With r²SCAN+rVV10, we obtain for a slab model of the orthorhombic Pca21 HfO2 (110) surface (free-standing, 8 cation layers) (unpassivated film, in-plane lattice biaxially strained by +3%, c is the polar axis) (remark: not checked against measurements) a surface formation energy (mean of both faces, relative to the equally strained crystal) of 1.9 J/m^2, a formation energy from unstrained monoclinic (P21/c) bulk of 698.8 meV per cation, a parent-crystal energy at the film's strain, referenced to the bulk monoclinic P21/c phase at zero strain of 125.8 meV per cation and a magnitude of the vacuum-level offset between the two faces of 0.00 eV.